Task: estimate the HSE result for M-type lutetium tantalate.
Answer: calculated minimum direct energy gap 5.897 eV